{"formula": "the gas-phase dissociative electron attachment e⁻ + Ir(NO) → Ir⁻ + NO", "xc": "CCSD(T)//ωB97X-D3(BJ)", "remark": "not checked against measurements; some of this molecule's thresholds have a large triples correction; includes a large, rough spin-orbit shift", "thermochemical threshold at 0 K [eV]": 1.26}
{"formula": "gas-phase dissociative electron attachment e⁻ + Al(vinyl)Cl2 → AlCl2 + C2H3⁻", "xc": "PBE0-D3(BJ)//ωB97X-D3(BJ)", "remark": "not checked against measurements", "thermochemical threshold at 0 K [eV]": 3.24}
{"formula": "the gas-phase dissociative ionization e⁻ + SO2 → SO⁺ + O + 2 e⁻", "xc": "ωB97M-V//ωB97X-D3(BJ)", "remark": "not checked against measurements", "thermochemical threshold at 0 K [eV]": 15.82}
{"formula": "gas-phase negative ion formation via e⁻ + RuOCl4 → RuOCl3⁻ + Cl", "xc": "r2SCAN-D4//ωB97X-D3(BJ)", "remark": "not checked against measurements", "thermochemical threshold at 0 K [eV]": -1.70}
{"formula": "the gas-phase dissociative ionization e⁻ + AsH2(OiPr) → AsH(OiPr)⁺ + H + 2 e⁻", "xc": "PBE0-D3(BJ)//ωB97X-D3(BJ)", "remark": "not checked against measurements", "thermochemical threshold at 0 K [eV]": 10.55}
{"formula": "gas-phase dissociative electron attachment e⁻ + Al(nBu)Cl2 → AlCl2⁻ + nBu", "xc": "r2SCAN-D4//ωB97X-D3(BJ)", "remark": "not checked against measurements", "thermochemical threshold at 0 K [eV]": 1.04}
{"formula": "gas-phase dissociative electron attachment e⁻ + GaMe(OMe)2 → GaMe(OMe)⁻ + OCH3", "xc": "B2GP-PLYP-D3(BJ)//ωB97X-D3(BJ)", "remark": "not checked against measurements", "thermochemical threshold at 0 K [eV]": 2.52}
{"formula": "electron-impact ion-pair formation from gas-phase SiHFBr giving SiFBr⁺ and H⁻", "xc": "B2GP-PLYP-D3(BJ)//ωB97X-D3(BJ)", "remark": "not checked against measurements", "thermochemical threshold at 0 K [eV]": 11.13}
{"formula": "electron-impact ion-pair formation from gas-phase RuI(CO)2 producing RuI(CO)⁻ and CO⁺", "xc": "B2GP-PLYP-D3(BJ)//ωB97X-D3(BJ)", "remark": "not checked against measurements", "thermochemical threshold at 0 K [eV]": 13.56}
{"formula": "the gas-phase dissociative electron attachment e⁻ + Ga(O2CH)2 → Ga(O2CH)⁻ (rearranged) + O2CH", "xc": "B2GP-PLYP-D3(BJ)//ωB97X-D3(BJ)", "remark": "not checked against measurements", "thermochemical threshold at 0 K [eV]": 2.43}
{"formula": "gas-phase dissociative ionization e⁻ + HfCp2F → HfCpF + Cp⁺ + 2 e⁻", "xc": "r2SCAN-D4//ωB97X-D3(BJ)", "remark": "not checked against measurements", "thermochemical threshold at 0 K [eV]": 12.66}
{"formula": "the gas-phase dissociative ionization e⁻ + MgCl(SMe) → Mg(SMe)⁺ + Cl + 2 e⁻", "xc": "PBE0-D3(BJ)//ωB97X-D3(BJ)", "remark": "not checked against measurements", "thermochemical threshold at 0 K [eV]": 11.75}
{"formula": "gas-phase dissociative ionization e⁻ + MoO2(OMe)2 → MoO2(OMe) + OCH3⁺ (rearranged) + 2 e⁻", "xc": "CCSD(T)//ωB97X-D3(BJ)", "remark": "not checked against measurements; some of this molecule's thresholds have a large triples correction", "thermochemical threshold at 0 K [eV]": 11.35}
{"formula": "gas-phase dissociative ionization e⁻ + GeH3(SMe) → GeH2(SMe)⁺ + H + 2 e⁻", "xc": "CCSD(T)//ωB97X-D3(BJ)", "remark": "not checked against measurements", "thermochemical threshold at 0 K [eV]": 10.47}
{"formula": "the gas-phase dissociative electron attachment e⁻ + MgCpBr → MgBr + Cp⁻", "xc": "ωB97M-V//ωB97X-D3(BJ)", "remark": "not checked against measurements", "thermochemical threshold at 0 K [eV]": 1.84}
{"formula": "the gas-phase dissociative ionization e⁻ + PH2(NEtMe) → PH(NEtMe) + H⁺ + 2 e⁻", "xc": "B2GP-PLYP-D3(BJ)//ωB97X-D3(BJ)", "remark": "not checked against measurements", "thermochemical threshold at 0 K [eV]": 16.60}
{"formula": "gas-phase DEA reaction CHClI2 + e⁻ → CClI2 + H⁻", "xc": "CCSD(T)//ωB97X-D3(BJ)", "remark": "not checked against measurements", "thermochemical threshold at 0 K [eV]": 3.16}
{"formula": "gas-phase ion-pair formation e⁻ + S(OH)(OEt) → S(OH)⁻ + OEt⁺ (rearranged) + e⁻", "xc": "ωB97M-V//ωB97X-D3(BJ)", "remark": "not checked against measurements", "thermochemical threshold at 0 K [eV]": 7.42}
{"formula": "gas-phase dissociative ionization e⁻ + WCl5(NHMe) → WCl4(NHMe) + Cl⁺ + 2 e⁻", "xc": "B2GP-PLYP-D3(BJ)//ωB97X-D3(BJ)", "remark": "not checked against measurements", "thermochemical threshold at 0 K [eV]": 15.13}
{"formula": "reaction C3F8(g) + e⁻ → C2F5⁻(g) + CF3(g)", "case": "parent molecule: octafluoropropane", "xc": "PBE0-D3(BJ)//ωB97X-D3(BJ)", "remark": "not checked against measurements", "thermochemical threshold at 0 K [eV]": 2.06}
{"formula": "gas-phase dissociative electron attachment e⁻ + GaH(OMe) → GaH⁻ + OCH3", "xc": "B2GP-PLYP-D3(BJ)//ωB97X-D3(BJ)", "remark": "not checked against measurements", "thermochemical threshold at 0 K [eV]": 2.35}
{"formula": "the gas-phase dissociative ionization e⁻ + CHI2 → CI2 + H⁺ + 2 e⁻", "xc": "CCSD(T)//ωB97X-D3(BJ)", "remark": "not checked against measurements", "thermochemical threshold at 0 K [eV]": 17.40}
{"formula": "OH⁻ + HfF3 fragmentation channel in DEA to gaseous HfF3(OH)", "xc": "PBE0-D3(BJ)//ωB97X-D3(BJ)", "remark": "not checked against measurements", "thermochemical threshold at 0 K [eV]": 4.04}
{"formula": "the gas-phase dissociative electron attachment e⁻ + LaCl3(NH3) → LaCl2(NH3)⁻ + Cl", "xc": "CCSD(T)//ωB97X-D3(BJ)", "remark": "not checked against measurements", "thermochemical threshold at 0 K [eV]": 4.49}